DFT results

Compound, Symmetry, Case, Theory, Calculated band gap [eV], experiment
ZrMoTiS₃Se₃, R3, -, vdW-DF-C09, 0.00, -
ordered SrIn₀.₇₅Al₀.₂₅, Pmm2, +2.4% shear strain between [100] and [001], r2SCAN, 0.00, -
GaFe₅, P4/mmm, -, optPBE-vdW, 0.00, -
C8H9NSe, P-1, at 0.5 GPa, rVV10, 1.85, -
Sr2Ni6Sn, C2/m, -0.5% uniaxial strain along [100], HSE06, 0.00, -
C₁₄H₆Mn₂O₆, P-1, at 1.5 GPa, HSE06+D3, 3.93, -
wurtzite InSb, -, -, HSE12s, 0.34, "InSb (sphalerite, F-43m): band gap = 0.18 eV (at Γ)"
CoPdS2, P-6m2, -, LDA, 0.00, -